When the (110) surface of Pb4SnSe5 (C2/m) (8.1 Å film) is calculated with DFT (PBEsol), the computed E$_g$^dir is 0.846 eV.

When Mn$_3$Sn (P6$_3$/mmc, No. 194) is calculated with PBEsol+DMFT, the largest paramagnetic-state d-shell local moment at long times is 2.017 μB and the maximum instantaneous local moment of a d shell is 2.683 μB.